DFT results

[r²SCAN+rVV10] Ba2InSbO6 [Fm-3m]: computed VBM–CBM gap = 1.8 eV